{"compound": "MoS3", "space_group": "Imma", "method": "r²SCAN+SOC", "mean atomic volume [Å^3/atom]": 19.3}
{"compound": "InHBr", "space_group": "C2/m", "method": "AFQMC", "atomization energy per atom [eV/atom]": 2.615}